Within PET-OMAD-S (machine-learned potential), ZrWO5 (Pmn21) (+1.2% biaxial strain in the (010) plane) is found to have a cell volume per atom of 14.5 A^3/atom.
Within PBEsol, orthorhombic WVSi₂ (Pmmm, No. 47) is found to have a cell volume per atom of 13.5 A^3/atom.